r2SCAN+rVV10//rev-vdW-DF2 run on vtms adsorbed on Cu(111), vtms: vinyltrimethylsilane, SiC5H12 (remark: the same calculation in rev-vdW-DF2 missed its lab check on binding energies) finished: harmonic free energy of adsorption at 10 Pa and 200 °C = 0.40 eV, harmonic free energy of adsorption at 10 Pa and 300 °C = 0.67 eV, harmonic free energy of adsorption at 10 Pa and 400 °C = 0.93 eV